Computed values

Formula, System, Method, Remark, "Adsorption energy of the intact molecule, negative when bound [eV]"
ruthenium (0001) surface with an ordered (2×2) oxygen adlayer in hcp hollows at 1/4 monolayer coverage, "tetrakis(dimethylamido)hafnium adsorbed on a full inhibitor layer of aniline (bound by aniline → C6H6N* + ½ H2; 4.0 per nm²), less one molecule per cell,, 1.76 nm² supercell", r2SCAN+rVV10, not checked against measurements, -1.18